First-principles data

Within PBE+D3, a free-standing 2D crystal of ordered AlSe₀.₅S₀.₅ in #186 (3-layer-thick film) is found to have an electron effective mass m* of 0.50 m₀.
Within GLLB-SC, ordered Mg₀.₂₅Cd₀.₇₅S₀.₅Se₀.₅ in #8 is found to have an electron effective mass m* of 0.17 m₀.
Within PBEsol+D3, a free-standing 2D crystal of ordered InSe₀.₅S₀.₅ in #164 (3-layer-thick film) is found to have an electron effective mass m* of 0.16 m₀.
Within r2SCAN+rVV10, a free-standing 2D crystal of shcherbinaite (V₂O₅) (1 ML) is found to have an electron effective mass m* of 2.53 m₀.
Within PBE+D3(BJ), a free-standing 2D crystal of ordered InSe₀.₇₅S₀.₂₅ in #8 (2-layer-thick film) is found to have an electron effective mass m* of 0.17 m₀.
Within LDA+SOC, ordered CsMg₀.₅Cd₀.₅Br₃ in #164 is found to have an electron effective mass m* of 0.38 m₀.
ordered Al₁.₅Ga₀.₅BP₃ in #6 was studied in PBE, where its electron effective mass m* equals 0.40 m₀.
Ga₂AlIn₃P₄As₂ in #8 was studied in PBEsol, where its electron effective mass m* equals 0.07 m₀.